Simulation summary

Task: estimate the HSE06 result for Ir6MnMo [P-6m2] (remark: not the ground state).
Answer: formation energy per atom -0.28 eV atom⁻¹

Q: What does PBEsol give for CTaTi2 [Cmmm] (remark: doubtful: two programs disagree under PBEsol)?
A: The imaginary refractive index (589 nm) is 3.031.

Q: What does WC give for A15 V3Sn [Pm-3n]?
A: The N(E) within ~0.2 eV of E_F is 1.625 states/eV per atom.

Task: estimate the HSE06+D3 result for C4H9NO4S [Pc].
Answer: computed energy gap 5.45 eV

Q: What does PBEsol give for La4ZnAg2Ga [R-3m] (R-3m order with 100% unlike pairs)?
A: The atomic volume is 26.0 Å3/atom.

Task: estimate the LDA result for C10H8As3O6V [C2] (remark: doubtful).
Answer: hole conductivity effective mass (directional harmonic mean) 3.721 m_e

Q: What does HSE06+BSE give for CsHI2 [I4/mcm] (-1.5% uniaxial strain along [100])?
A: The E_B of the lowest-lying direct exciton is 0.918 eV, the spectral position of the lowest-energy bright exciton is 3.910 eV and the n_BSE(589 nm) is 2.075.

Q: What does HSE06 give for PbSe [Pm-3m]?
A: The average v_F is 5.137 10⁵ m/s.

Q: What does PET-MAD-S 1.6 (machine-learned potential) give for C4MoTi2Zr2 [Cm] ((001) plane strained biaxially by -4.5%)?
A: The atomic volume is 11.6 Å3/atom.

Task: estimate the HSE06 result for WIr7 [Fm-3m].
Answer: N(E) within ~0.2 eV of E_F 0.472 states/eV per atom

Q: What does r²SCAN give for Ba4NaO12Ta3 [Im-3m] ([110], [001] shear strain component = +4.5%) (remark: doubtful: the result may have an error that comes from the set-up or the analysis)?
A: The conduction-band effective mass is 0.83 m_e.

Q: What does PBEsol give for As4ReRh3 [Pm] ((001) plane strained biaxially by -1%)?
A: The N(E) within ~0.2 eV of E_F is 0.518 states/eV per atom, the energy difference ΔE with respect to the unstrained lattice is 2.506 meV atom⁻¹ and the average in-plane stress (tensile positive) is -2.728 GPa.